DFT results

CCHCHCHCCHC(ads) on Ni(111) by rev-vdW-DF2 → shortest C-Ni distance (adsorbate C, surface Ni) 1.81 Å, d_max(C-C) within the adsorbate 1.45 Å
CO(ads) on (Al,Ni)-terminated NiAl(110) with Al(CH3)(ads) already present at 5.3 nm⁻², surface cell area 0.94 nm² by rev-vdW-DF2 → shortest C-Ni distance (adsorbate C, surface Ni) 1.76 Å, C-O bond length of the adsorbed species 1.16 Å
CH3CC adsorbed on Ni-terminated δ-Ni2Si(100) (axes b < a < c) by rev-vdW-DF2 → shortest C-Ni distance (adsorbate C, surface Ni) 1.84 Å, d_max(C-C) within the adsorbate 1.47 Å, C-H bond length of the adsorbed species 1.10 Å